DFT results

Formula & Symmetry & Theory & Enthalpy of mixing ΔH$_{mix}$ from the R3m end members Al$_2$AsBi and Al$_2$PBi [meV atom⁻¹] \\
\hline
Al$_8$As$_3$Bi$_4$P & R3m & DFT-PBE & 1.093 \\